Simulation summary

compound; symmetry; functional; result
K2AgTaSe4; Fddd, No. 70; r²SCAN+rVV10; "nearest neighbours (Ta–Se) 2.41 Å; nearest neighbours (Ag–Se) 2.64 Å; nearest neighbours (K–Se) 3.43 Å"
Rh4Zn2InSn; P4/mmm, No. 123; r²SCAN; "nearest neighbours (Rh–Sn) 2.67 Å; nearest neighbours (Rh–Zn) 2.67 Å; nearest neighbours (Rh–In) 2.70 Å"
SrAmTiO4; I4mm, No. 107; r²SCAN+U; "nearest neighbours (Ti–O) 1.95 Å; nearest neighbours (Sr–O) 2.40 Å; nearest neighbours (Am–O) 2.45 Å"
Ti6ZnSn; Pm-3, No. 200; r²SCAN; "nearest neighbours (Ti–Ti) 2.51 Å; nearest neighbours (Ti–Zn) 2.86 Å; nearest neighbours (Ti–Sn) 2.89 Å"
La3Cu4Ga4; Immm, No. 71; r²SCAN; "nearest neighbours (Cu–Ga) 2.45 Å; nearest neighbours (La–Cu) 3.22 Å"
Ir2Zn2Ga; P4/mbm; r²SCAN; "nearest neighbours (Ir–Ga) 2.41 Å; nearest neighbours (Ir–Zn) 2.63 Å"
CsNiP; P-1, No. 2; r²SCAN+rVV10; "nearest neighbours (Ni–P) 2.21 Å; nearest neighbours (Cs–P) 3.38 Å"
C13H12ClN3O3S; P-1; r²SCAN+rVV10; "nearest neighbours (H–N) 1.02 Å; nearest neighbours (C–H) 1.08 Å; nearest neighbours (C–O) 1.22 Å; nearest neighbours (C–N) 1.33 Å; nearest neighbours (C–C) 1.38 Å; nearest neighbours (O–S) 1.43 Å"
Y6CoIr; Pmc21; r²SCAN; "nearest neighbours (Y–Co) 2.69 Å; nearest neighbours (Y–Ir) 2.72 Å"
Ti3Al; Pmmn, No. 59; r²SCAN; "nearest neighbours (Ti–Ti) 2.77 Å; nearest neighbours (Ti–Al) 2.80 Å"
PuSbO5; C2/c, No. 15; r²SCAN+U; "nearest neighbours (Pu–O) 1.92 Å; nearest neighbours (Sb–O) 1.93 Å"
Cs2HgZn3F12; C2/m, No. 12; r²SCAN; "nearest neighbours (Zn–F) 1.93 Å; nearest neighbours (Hg–F) 2.09 Å; nearest neighbours (Cs–F) 3.16 Å"
C8H24N6NiO4; P-1, No. 2; r²SCAN+rVV10; "nearest neighbours (N–H) 1.02 Å; nearest neighbours (H–C) 1.09 Å; nearest neighbours (N–O) 1.25 Å; nearest neighbours (N–Ni) 2.07 Å"
Cu2TiF8; C2/m, No. 12; r²SCAN+U; "nearest neighbours (Cu–F) 1.86 Å; nearest neighbours (Ti–F) 1.87 Å"
Sc2FeSi2; Immm; r²SCAN; "nearest neighbours (Fe–Si) 2.33 Å; nearest neighbours (Sc–Si) 2.80 Å"
Sr3B2S6; C2/m; r²SCAN; "nearest neighbours (B–S) 1.80 Å; nearest neighbours (Sr–S) 2.95 Å"
PdAuTeO6; C2/c, No. 15; r²SCAN; "nearest neighbours (Te–O) 1.91 Å; nearest neighbours (Pd–O) 1.98 Å; nearest neighbours (Au–O) 2.14 Å"
Mn3Cr2Ge3O12; Ia-3d, No. 230; r²SCAN+U; "nearest neighbours (Ge–O) 1.76 Å; nearest neighbours (Cr–O) 1.98 Å; nearest neighbours (Mn–O) 2.30 Å"
K2PaIr3O12; C2, No. 5; r²SCAN; "nearest neighbours (Ir–O) 1.89 Å; nearest neighbours (Pa–O) 2.13 Å; nearest neighbours (K–O) 2.84 Å"
Au6Zn2Al; C2/m, No. 12; r²SCAN; "nearest neighbours (Au–Zn) 2.64 Å; nearest neighbours (Au–Al) 2.65 Å"
CeZnN2; R-3m, No. 166; r²SCAN; "nearest neighbours (Zn–N) 1.81 Å; nearest neighbours (Ce–N) 2.38 Å"
RuCuSn4; I4/mcm, No. 140; r²SCAN; "nearest neighbours (Ru–Cu) 2.76 Å; nearest neighbours (Ru–Sn) 2.79 Å"
Ba2Mg3InGe4; P-4m2, No. 115; r²SCAN; "nearest neighbours (Mg–Ge) 2.72 Å; nearest neighbours (In–Ge) 2.83 Å; nearest neighbours (Ba–Ge) 3.56 Å"
RbBCl4; P-421c; r²SCAN+rVV10; "nearest neighbours (B–Cl) 1.86 Å; nearest neighbours (Rb–Cl) 3.38 Å"
MgV6O14(OH)2·2H2O; P1, No. 1; r²SCAN+U; "nearest neighbours (O–H) 0.97 Å; nearest neighbours (V–O) 1.60 Å; nearest neighbours (Mg–O) 2.05 Å"
Rb2CeScS4; P2/m, No. 10; r²SCAN+rVV10; "nearest neighbours (Sc–S) 2.63 Å; nearest neighbours (Ce–S) 2.83 Å; nearest neighbours (Rb–S) 3.24 Å"
Ba3Sr4Ag2; C2/m, No. 12; r²SCAN; "nearest neighbours (Ag–Ag) 2.87 Å; nearest neighbours (Sr–Ag) 3.27 Å; nearest neighbours (Ba–Ag) 3.77 Å; nearest neighbours (Ba–Sr) 4.26 Å"
PdAg5Au2; Cm, No. 8; r²SCAN; "nearest neighbours (Ag–Ag) 2.84 Å; nearest neighbours (Pd–Ag) 2.86 Å; nearest neighbours (Ag–Au) 2.87 Å; nearest neighbours (Pd–Au) 2.87 Å"
CaMgGa2; Pnma, No. 62; r²SCAN; "nearest neighbours (Ga–Ga) 2.49 Å; nearest neighbours (Mg–Ga) 2.71 Å; nearest neighbours (Ca–Ga) 3.21 Å"
PbMgSn2Br8; P2/m, No. 10; r²SCAN+rVV10; "nearest neighbours (Mg–Br) 2.68 Å; nearest neighbours (Sn–Br) 2.95 Å; nearest neighbours (Pb–Br) 3.00 Å"
Rb2AuHCl6; I4/mmm; r²SCAN+rVV10; "nearest neighbours (H–Cl) 1.56 Å; nearest neighbours (Au–Cl) 2.30 Å; nearest neighbours (Rb–Cl) 3.53 Å"
C8H6O4; P-1, No. 2; r²SCAN+rVV10; "nearest neighbours (H–O) 1.02 Å; nearest neighbours (C–H) 1.08 Å; nearest neighbours (C–O) 1.24 Å; nearest neighbours (C–C) 1.37 Å"